First-principles data

Crystal; Space group; Functional; Volume per atom [Å^3/atom]
CsSb₄O₆Br; #191; r²SCAN+rVV10; 23
BiInTe₃; #166; r²SCAN+rVV10; 33